DFT results

When trigonal tantalum disilicide (space group P3$_1$12) is calculated with TASK (remark: doubtful: the average over energy may be far from the value at the Fermi level itself, and can even change the other way), the density of states N(E) averaged over approximately E$_F$ ± 0.4 eV is 0.266 states/eV per atom.
When a Se-on-S substitution (Se$_{S}$) in tetragonal magnesium mercury zinc sulfide MgHgZn$_2$S$_4$ (space group I$\bar{4}$2m) (1 of 16 replaced) is calculated with vdW-DF3-opt2, the substitution energy E$_{sub}$ is 0.46 eV.
We ran DFT (PBEsol) on tetragonal Cs1 K3 Na4 Se2 Te2 (space group I4mm) and found that its total (electronic + ionic) dielectric constant is 9.5.
We ran r2SCAN meta-GGA on a Ga-on-Zn substitution (Ga$_{Zn}$) in orthorhombic Cd1 Se1 Te1 Zn1 (space group Pmn2$_1$) (1 of 8 replaced) and found that its unit-cell edge length a is 4.347 angstrom, its lattice constant b is 8.762 angstrom, its c-axis lattice parameter is 6.040 angstrom, its avg. dopant–NN distance (4 neighbors) is 2.656 angstrom and its change in average atomic volume is 1.274 %.